{"compound": "Ge2Bi2Te5", "space_group": "P1", "system": "P1 order with 56% unlike pairs", "method": "GW (G0W0 from r2SCAN)", "computed band gap Eg [eV]": 0.53}